Computed values

HSE06+D3 run on BaPbO2 (Pmc21) finished: average distance from Ba to its 4 nearest neighbors = 2.693 Å